Simulation summary

At the r²SCAN+rVV10 level, a film of A15 Nb$_{3}$Te(111) on hexagonal Ti$_{5}$Si$_{3}$(0001) shows a work of separation W$_{sep}$ of 4.24 J/m2, a shortest distance across the interface of 2.47 Å and a ΔΦ (Nb$_{3}$Te relative to Ti$_{5}$Si$_{3}$) of 0.39 eV.